Simulation summary

Within r2SCAN, Ba3Pd2Cd2 in Immm is found to have a density of states within about 0.4 eV of the Fermi level of 0.548 states/eV per atom.
A La atom occupying a Ti lattice site (LaTi) (6-fold site) in ε-OTi (substitution level 1/18) was studied in vdW-DF2, where its density of states within about 0.4 eV of the Fermi level equals 0.185 states/eV per atom.
orthorhombic Al2GaHf3NiPd2(010) in Amm2 (thickness t = 18.2 Å) was studied in HSE06 (remark: doubtful: it includes the strain energy of another functional's geometry), where its surface energy equals 2.15 J/m2.
Neutral antisite Ni on the Al sublattice (NiAl) (12-fold site) in G-phase Al16Ni7Ti6 (29 atoms per supercell, pure elements as reference) was studied in BEEF-vdW, where its defect formation energy equals 0.30 eV.
Within PBEsol, a (010) surface slab of La3Pd3Ge (lanthanum palladium germanide) (thickness ≈ 9 Å, indices referred to the ordered cell, Y substituted for the outermost La) is found to have a density of states within about 0.2 eV of the Fermi level of 0.725 states/eV per atom.
rhombohedral ordered ZnS0.75Te0.25(11-20) in R3m (thickness t = 9.8 Å) was studied in r2SCAN+D3(BJ)-ATM, where its electron affinity equals 3.39 eV.
A Ta atom occupying a Hf lattice site (TaHf) in tetragonal ordered Hf0.2Zr0.8Zn in P4/mmm (substitution level 1/4) was studied in optB88-vdW, where its calculated gap between filled and empty levels equals 0.000 eV.
A P atom occupying a Se lattice site (PSe) in hexagonal ordered ScSe0.5S0.5 in P6_3/mmc (substitution level 1/8) was studied in r2SCAN, where its substitution energy equals 0.34 eV.
monoclinic BiGe2Na2SbTe6 in Cm was studied in r2SCAN, where its mean electron mass equals 0.20 m_e.
rhombohedral intermetallic AgSnBi(11-20) in R-3m (thickness t = 9.0 Å) was studied in r2SCAN, where its surface energy equals 0.53 J/m2.
Ti3FeIr2 in P4/mmm was studied in PET-OMat-S (machine-learned potential), where its elastic constant C44 equals 68.10 GPa, its Poisson's ratio (Hill average) equals 0.334, its longitudinal speed of sound in a polycrystal equals 5.161 km/s, its transverse speed of sound in a polycrystal equals 2.580 km/s and its elastic Debye temperature equals 354.2 K.
Within MS1, Ta3NbRh12 in Im-3m is found to have a volume of 14.3 Å³/atom.